V_O–H complex with a single H in low-density a-InGaZnO4 (density 5.24 g/cm³), H bound to Zn/Ga at 1.65/1.96 Å, q = -1, no O closer to H than the one at 2.52 Å by DFT (r2SCAN) (remark: a learned potential made the glass; this method's wavenumbers just missed their lab check) -> highest harmonic vibrational frequency of H 1453 cm^-1, Bader charge of H -0.48 e
bare monoclinic HfO2(001) substrate, ordered monolayer of the thiol C4H10S (R-SH → RS* + H*, R = butyl, H* on a surface anion), coverage 3.79 molecules nm⁻², 1 per surface cell by optB88-vdW on rev-vdW-DF2 geometries (remark: this kind of calculation missed its lab check; such changes were mostly too negative) -> change in work function after coating, taken as the vacuum-level step with band bending neglected -1.26 eV
NH3 on the Al-terminated (110) surface of Al3Ti by optB88-vdW//rev-vdW-DF2 (remark: the same calculation in rev-vdW-DF2 missed its lab check on binding energies) -> Gibbs adsorption energy within the harmonic approximation at 200 °C and 10 Pa 0.25 eV, Gibbs adsorption energy within the harmonic approximation at 300 °C and 10 Pa 0.46 eV, Gibbs adsorption energy within the harmonic approximation at 400 °C and 10 Pa 0.67 eV
the seventh transition state in the aqueous cleavage of the Si-N bond of Si(OSiH3)(NH2)2-NHSiH3 (a cluster model of silicon oxynitride) by water (helped by H3PO4), 3 further explicit waters, etchant at 1 mol/L, associative path; at this point: H transfer by B3LYP-D4/C-PCM -> distance between the central Si and the leaving N 1.963 Å, magnitude of the imaginary frequency ν‡ 652 cm^-1
amorphous phase of In-Ga-Zn-O with 5:1:6 cation stoichiometry, In atom (bonded to 6 O; 2.72 Å from the defect) at interstitial H (charge -1; as a hydroxyl; nearest metals Zn at 2.4 Å, Zn at 2.5 Å, In at 2.7 Å, Zn at 2.9 Å and Zn at 3.3 Å) by HSE06 on r2SCAN geometries (remark: such values missed their lab check, which had only other elements; a learned potential made the glass; it may ionize in a larger cell; metals trap two of the electrons, and in HSE06 such forms are almost never as stable as charge +1) -> ¹¹⁵In quadrupole coupling C_Q (eQV_zz/h) -152 MHz
aluminum oxide Al2O3, O primary knock-on atom (PKA), corundum structure, PKA coordinated by 4 Al, 190-atom supercell, T = 0 K, recoil direction about 3° from [-1010] and 48° from the direction to a bonded neighbor, impact parameter 0.1 Å with the O atom 2.5 Å ahead by r2SCAN molecular dynamics -> largest single-atom E_kin excluding the struck atom, following a recoil of 11.9 eV 2.7 eV, largest single-atom E_kin excluding the struck atom, following a recoil of 17.2 eV 4.5 eV, largest single-atom E_kin excluding the struck atom, following a recoil of 20.6 eV 5.4 eV, largest single-atom E_kin excluding the struck atom, following a recoil of 22.6 eV 5.8 eV, largest single-atom E_kin excluding the struck atom, following a recoil of 24.8 eV 6.4 eV
(0001)-oriented 4H-SiC whose topmost Si atoms each carry one OH, RuO4 adsorbed, in-plane cell area 0.98 nm² by transition-state theory on HSE06-D3(BJ)//r2SCAN+rVV10 (remark: not checked against measurements; an electron probably moves on adsorption; on the hexagonally stacked one of this polytype's two terraces) -> Arrhenius activation energy of molecular desorption at 250 °C 0.29 eV, log10 of the rate constant for non-dissociative desorption in s⁻¹ at 150 °C 11.6, log10 of the rate constant for non-dissociative desorption in s⁻¹ at 250 °C 12.3, log10 of the rate constant for non-dissociative desorption in s⁻¹ at 350 °C 12.8, log10 of the rate constant for non-dissociative desorption in s⁻¹ at 450 °C 13.1
N occupying the oxygen site in a-Ga2O3, 3-fold O site, pre-defect bonds to Ga of 1.85/1.85/1.96 Å by hybrid DFT (HSE06) (remark: a learned potential made the glass; not checked against measurements, and a related check on crystals missed; one site in one model) -> reaction energy for filling the oxygen vacancy with ½N2 (charge state 0 → -1, Fermi level at the CBM, negative if favorable) 0.17 eV, reaction energy for filling the oxygen vacancy with ½N2 (charge state +2 → -1, Fermi level at the CBM, negative if favorable) -1.17 eV
a-SiO2 with a surface OH coverage of 4.1 per nm², bis(ethylbenzene)molybdenum adsorbed, surface cell area 1.45 nm², p = 10 Pa by transition-state theory on optB88-vdW//r2SCAN+rVV10 (remark: not checked against measurements; one patch of a glass that a learned potential made; the slab has a lower form) -> log10 θ_mol,eq (fractional, non-reactive) at 250 °C -1.7
*SiCl2I2 → *SiClI2 + *Cl on t-WSi2(112) (tetragonal phase, Si-terminated) by RPBE//rev-vdW-DF2 (remark: an adsorbate has partly split; further bonds break past the saddle) -> energy barrier for the surface reaction from the adsorbed initial state 0.84 eV
clean TiN(100) surface, reaction [C5H7O2]* + Ru(dmbd)(CO)3 → [C5H7O2]Ru(dmbd)(CO)2* + CO (Ru(dmbd)(CO)3 = tricarbonyl(2,3-dimethylbutadiene)ruthenium) at a full inhibitor layer of acetylacetone (enol) (bound by Hacac → C5H7O2* + ½ H2; 3.4 per nm²), in-plane cell area 1.78 nm² by r2SCAN+rVV10 (remark: not checked against measurements; from a constrained structure, not a true saddle; its electronic state is in doubt) -> ETS − EIS, with the adsorbed state as initial state (IS) 5.35 eV
aluminum arsenide AlAs (F-43m), shear displacement of 1/2[1-10] across the (111) slip plane, shuffle plane, 2% in-plane biaxial compression by HSE06 on r2SCAN geometries (remark: not checked against measurements) -> unstable SFE with both in-plane and out-of-plane relaxation 1049 mJ/m²
nitrogen incorporated in place of oxygen in an amorphous Ga-Zn-O network (Ga-to-Zn ratio of 2 to 1), O site, d(Ga–O) = 1.89, 1.93, 1.96 Å in the defect-free cell, EF = E_CBM, chemical potentials from ½N2 and ½O2 by HSE06 (relaxed in HSE06) (remark: a learned potential made the glass; not checked against measurements, and a related check on crystals missed; one site in one model) -> charged-state formation energy (q = 0) 4.67 eV
Si2ON2 (Cmc21), K on Si's site by DD-RSH-CAM (remark: the host's gap may be too wide) -> (2+/+) defect level above the top of the valence band 2.09 eV, (2+/+) defect level below the bottom of the conduction band 6.02 eV, (+/-) defect level above the top of the valence band 2.57 eV, (+/-) defect level below the bottom of the conduction band 5.54 eV, (-/2-) defect level above the top of the valence band 3.71 eV, (-/2-) defect level below the bottom of the conduction band 4.40 eV
monoclinic ZrO2 (P2_1/c), diffusion of interstitial Ga, path: the lowest for long-range travel along one line, charge +1 by DFT (PBEsol) (remark: not checked against measurements) -> migration barrier 2.56 eV
YPdAl (Pnma), r2SCAN structure, axes b < a < c by HSE06 + Boltzmann transport with a constant mean free path (remark: not checked against measurements) -> [ρ(B) − ρ(0)]/ρ(0) (orbital, B ⊥ J, mean of three axes, Bλ = 100 T nm) 2.1 %, [ρ(B) − ρ(0)]/ρ(0) (orbital, B ⊥ J, mean of three axes, Bλ = 1000 T nm) 42 %, relative resistivity change from orbital motion in a longitudinal magnetic field, averaged over three axes at Bℓ = 100 T nm 0.77 %, relative resistivity change from orbital motion in a longitudinal magnetic field, averaged over three axes at Bℓ = 1000 T nm 12 %